{"formula": "4H-SiC", "sg": "P6_3mc, No. 186", "case": "complex formed by a vanadium dopant on a Si site and a C self-interstitial, 4H polytype, charge +1, spin 1, on the quasi-cubic site of Si, about C3v symmetry, nucleus: C with 3 Si at 1.85 to 1.86 Å and 1 V at 1.97 Å, 1.97 Å from the atom with the most spin, mean of 3 alike", "xc": "DD-PBE0 on HSE06 geometries", "remark": "the ground state is unsure", "carbon-13 contact hyperfine coupling [MHz]": -1.58, "axial component b of the carbon-13 hyperfine tensor (A∥ = a + 2b) [MHz]": 3.87, "net spin within the atom's Voronoi cell [electrons]": 0.075}
{"formula": "C", "sg": "Fd-3m", "case": "Al on C's site next to Be on C's site, charge 0, spin 1/2, about Cs symmetry, nucleus: C with 4 C at 1.53 to 1.54 Å, 2.41 Å from the atom with the most spin, mean of 2 alike", "xc": "DD-PBE0 on HSE06 geometries", "carbon-13 contact hyperfine coupling [MHz]": 16.9, "axial component b of the carbon-13 hyperfine tensor (A∥ = a + 2b) [MHz]": 4.91, "net spin within the atom's Voronoi cell [electrons]": 0.034}